Calculated properties

YSc2Te4 (C2/m), (001) facet, 19.2 Å slab by r²SCAN -> work function 4.69 eV
RuIr4 (I4/m), (100) facet, 15.1 Å slab by HSE -> work function 5.15 eV